MoNi3 (Pmmn), with the a axis shorter than b / r²SCAN (remark: not checked against measurements) / ballistic conductance per unit area across the (111) plane 0.691 ×10¹⁵ S/m² / mean ballistic G/A, averaged over all planes 0.726 ×10¹⁵ S/m²
CrB-type HfAl / TASK (remark: not checked against measurements) / ballistic conductance per unit area across the (001) plane 0.432 ×10¹⁵ S/m² / ballistic conductance per unit area across the (100) plane 0.828 ×10¹⁵ S/m² / ballistic conductance per unit area across the (010) plane 0.407 ×10¹⁵ S/m² / ballistic conductance per unit area across the (110) plane 0.810 ×10¹⁵ S/m² / ballistic conductance per unit area across the (101) plane 0.742 ×10¹⁵ S/m² / ballistic conductance per unit area across the (011) plane 0.428 ×10¹⁵ S/m²
Sr-In compound SrIn (No. 43), r2SCAN structure, axes c < a < b / r2SCAN + SOC (remark: its Fermi surface is small, so slight doping could change this greatly) / ballistic conductance per unit area across the (001) plane 0.0354 ×10¹⁵ S/m² / ballistic conductance per unit area across the (100) plane 0.0628 ×10¹⁵ S/m² / ballistic conductance per unit area across the (010) plane 0.0431 ×10¹⁵ S/m² / ballistic conductance per unit area across the (110) plane 0.0608 ×10¹⁵ S/m² / ballistic conductance per unit area across the (101) plane 0.0504 ×10¹⁵ S/m² / ballistic conductance per unit area across the (011) plane 0.0366 ×10¹⁵ S/m²
Chevrel phase InMo₆Se₈ (No. 148), r2SCAN structure / r2SCAN + SOC / ballistic conductance per unit area across the (0001) plane 0.171 ×10¹⁵ S/m² / ballistic conductance per unit area across the (10-10) plane 0.160 ×10¹⁵ S/m² / ballistic conductance per unit area across the (11-20) plane 0.162 ×10¹⁵ S/m² / ballistic conductance per unit area across the (10-11) plane 0.164 ×10¹⁵ S/m²
Sc-Pd-Zn compound ScPdZn (No. 63), r2SCAN structure, axes a < c < b / HSE / ballistic conductance per unit area across the (001) plane 0.591 ×10¹⁵ S/m² / ballistic conductance per unit area across the (100) plane 0.691 ×10¹⁵ S/m² / ballistic conductance per unit area across the (010) plane 0.571 ×10¹⁵ S/m² / ballistic conductance per unit area across the (110) plane 0.680 ×10¹⁵ S/m² / ballistic conductance per unit area across the (101) plane 0.616 ×10¹⁵ S/m² / ballistic conductance per unit area across the (011) plane 0.556 ×10¹⁵ S/m²
LiSnS₂ (lithium tin sulfide) (No. 166), r2SCAN structure / HSE (remark: the lattice has imaginary phonons at 295 K in one or more functionals) / ballistic conductance per unit area across the (0001) plane 0.338 ×10¹⁵ S/m² / ballistic conductance per unit area across the (10-10) plane 0.381 ×10¹⁵ S/m² / ballistic conductance per unit area across the (11-20) plane 0.380 ×10¹⁵ S/m² / ballistic conductance per unit area across the (10-11) plane 0.376 ×10¹⁵ S/m²
Lu₂Ir₃Si₅ (lutetium iridium silicide) (No. 72), r2SCAN structure, axes c < a < b / LAK / ballistic conductance per unit area across the (111) plane 0.272 ×10¹⁵ S/m²
Ni₂B (nickel boride) (No. 140) / GGA-PBEsol (remark: not checked against measurements) / ballistic conductance per unit area across the (001) plane 1.10 ×10¹⁵ S/m² / ballistic conductance per unit area across the (100) plane 0.821 ×10¹⁵ S/m² / ballistic conductance per unit area across the (110) plane 0.886 ×10¹⁵ S/m² / ballistic conductance per unit area across the (101) plane 1.05 ×10¹⁵ S/m² / ballistic conductance per unit area across the (111) plane 1.02 ×10¹⁵ S/m² / mean ballistic G/A, averaged over all planes 0.973 ×10¹⁵ S/m²
Ca-Ag compound CaAg₂ (No. 74), r2SCAN structure, axes a < b < c / GGA-PBEsol / ballistic conductance per unit area across the (111) plane 0.530 ×10¹⁵ S/m²
Ca-Au compound Ca₅Au₃ (No. 140), r2SCAN structure / LAK / ballistic conductance per unit area across the (001) plane 0.306 ×10¹⁵ S/m² / ballistic conductance per unit area across the (100) plane 0.321 ×10¹⁵ S/m² / ballistic conductance per unit area across the (110) plane 0.327 ×10¹⁵ S/m² / ballistic conductance per unit area across the (101) plane 0.323 ×10¹⁵ S/m² / ballistic conductance per unit area across the (111) plane 0.329 ×10¹⁵ S/m²
La-Zn compound LaZn₄ (No. 63), r2SCAN structure, axes c < a < b / LAK / ballistic conductance per unit area across the (001) plane 0.473 ×10¹⁵ S/m² / ballistic conductance per unit area across the (100) plane 0.401 ×10¹⁵ S/m² / ballistic conductance per unit area across the (010) plane 0.391 ×10¹⁵ S/m² / ballistic conductance per unit area across the (110) plane 0.400 ×10¹⁵ S/m² / ballistic conductance per unit area across the (101) plane 0.440 ×10¹⁵ S/m² / ballistic conductance per unit area across the (011) plane 0.462 ×10¹⁵ S/m²
La2Rh2In (P4/mbm), r2SCAN structure / LAK / ballistic conductance per unit area across the (001) plane 0.406 ×10¹⁵ S/m² / ballistic conductance per unit area across the (100) plane 0.264 ×10¹⁵ S/m² / ballistic conductance per unit area across the (110) plane 0.258 ×10¹⁵ S/m² / ballistic conductance per unit area across the (101) plane 0.390 ×10¹⁵ S/m² / ballistic conductance per unit area across the (111) plane 0.374 ×10¹⁵ S/m²
V₂Al₅Ge₅ (vanadium aluminum germanide) (No. 63), r2SCAN structure, axes a < c < b / r²SCAN / ballistic conductance per unit area across the (001) plane 0.287 ×10¹⁵ S/m² / ballistic conductance per unit area across the (100) plane 0.196 ×10¹⁵ S/m² / ballistic conductance per unit area across the (010) plane 0.248 ×10¹⁵ S/m² / ballistic conductance per unit area across the (110) plane 0.213 ×10¹⁵ S/m² / ballistic conductance per unit area across the (101) plane 0.223 ×10¹⁵ S/m² / ballistic conductance per unit area across the (011) plane 0.276 ×10¹⁵ S/m²
Heusler Cu₂ScAl / HSE (remark: not checked against measurements) / ballistic conductance per unit area across the (001) plane 0.529 ×10¹⁵ S/m² / ballistic conductance per unit area across the (110) plane 0.552 ×10¹⁵ S/m² / ballistic conductance per unit area across the (111) plane 0.588 ×10¹⁵ S/m² / mean ballistic G/A, averaged over all planes 0.560 ×10¹⁵ S/m²
Sc₅Ge₃ (scandium germanide) (No. 193), r2SCAN structure / r²SCAN / ballistic conductance per unit area across the (0001) plane 0.233 ×10¹⁵ S/m² / ballistic conductance per unit area across the (10-10) plane 0.191 ×10¹⁵ S/m² / ballistic conductance per unit area across the (11-20) plane 0.191 ×10¹⁵ S/m² / ballistic conductance per unit area across the (10-11) plane 0.225 ×10¹⁵ S/m²
Li-Ir-Sn compound LiIrSn₄ (No. 140), r2SCAN structure / HSE / ballistic conductance per unit area across the (001) plane 0.273 ×10¹⁵ S/m² / ballistic conductance per unit area across the (100) plane 0.116 ×10¹⁵ S/m² / ballistic conductance per unit area across the (110) plane 0.123 ×10¹⁵ S/m² / ballistic conductance per unit area across the (101) plane 0.185 ×10¹⁵ S/m² / ballistic conductance per unit area across the (111) plane 0.166 ×10¹⁵ S/m²
NaCl-type LuS / RPBE (remark: not checked against measurements) / ballistic conductance per unit area across the (001) plane 0.706 ×10¹⁵ S/m² / ballistic conductance per unit area across the (110) plane 0.785 ×10¹⁵ S/m² / ballistic conductance per unit area across the (111) plane 0.812 ×10¹⁵ S/m² / mean ballistic G/A, averaged over all planes 0.772 ×10¹⁵ S/m²
Ca-Zn-Al compound CaZn₂Al₂ (No. 139) / LAK (remark: not checked against measurements) / ballistic conductance per unit area across the (001) plane 0.573 ×10¹⁵ S/m² / ballistic conductance per unit area across the (100) plane 0.633 ×10¹⁵ S/m² / ballistic conductance per unit area across the (110) plane 0.635 ×10¹⁵ S/m² / ballistic conductance per unit area across the (101) plane 0.658 ×10¹⁵ S/m² / ballistic conductance per unit area across the (111) plane 0.643 ×10¹⁵ S/m² / mean ballistic G/A, averaged over all planes 0.639 ×10¹⁵ S/m²
Sc₃SnB (scandium tin boride) (No. 221), r2SCAN structure / r2SCAN + SOC / ballistic conductance per unit area across the (001) plane 0.125 ×10¹⁵ S/m² / ballistic conductance per unit area across the (110) plane 0.124 ×10¹⁵ S/m² / ballistic conductance per unit area across the (111) plane 0.128 ×10¹⁵ S/m²
face-centered cubic Tl, r2SCAN structure / HSE (remark: the lattice has imaginary phonons at 295 K in one or more functionals) / ballistic conductance per unit area across the (001) plane 0.925 ×10¹⁵ S/m² / ballistic conductance per unit area across the (110) plane 0.893 ×10¹⁵ S/m² / ballistic conductance per unit area across the (111) plane 0.945 ×10¹⁵ S/m²
LaNi₂Si₂ (lanthanum nickel silicide) (No. 139), r2SCAN structure / r2SCAN + SOC / ballistic conductance per unit area across the (001) plane 0.622 ×10¹⁵ S/m² / ballistic conductance per unit area across the (100) plane 0.612 ×10¹⁵ S/m² / ballistic conductance per unit area across the (110) plane 0.586 ×10¹⁵ S/m² / ballistic conductance per unit area across the (101) plane 0.653 ×10¹⁵ S/m² / ballistic conductance per unit area across the (111) plane 0.617 ×10¹⁵ S/m²
Sr-Bi compound Sr₄Bi₃ (No. 220), r2SCAN structure / HSE (remark: without dispersion, so weakly bound layers or chains may lie too far apart) / ballistic conductance per unit area across the (001) plane 0.187 ×10¹⁵ S/m² / ballistic conductance per unit area across the (110) plane 0.182 ×10¹⁵ S/m² / ballistic conductance per unit area across the (111) plane 0.181 ×10¹⁵ S/m²
BaCu₂P₄ (barium copper phosphide) (No. 70), r2SCAN structure, axes a < b < c / r2SCAN + SOC / ballistic conductance per unit area across the (001) plane 0.0738 ×10¹⁵ S/m² / ballistic conductance per unit area across the (100) plane 0.0705 ×10¹⁵ S/m² / ballistic conductance per unit area across the (010) plane 0.0772 ×10¹⁵ S/m² / ballistic conductance per unit area across the (110) plane 0.0762 ×10¹⁵ S/m² / ballistic conductance per unit area across the (101) plane 0.0716 ×10¹⁵ S/m² / ballistic conductance per unit area across the (011) plane 0.0797 ×10¹⁵ S/m²
B2 PdAl / HSE (remark: not checked against measurements) / ballistic conductance per unit area across the (001) plane 0.907 ×10¹⁵ S/m² / ballistic conductance per unit area across the (110) plane 0.922 ×10¹⁵ S/m² / ballistic conductance per unit area across the (111) plane 0.957 ×10¹⁵ S/m² / mean ballistic G/A, averaged over all planes 0.927 ×10¹⁵ S/m²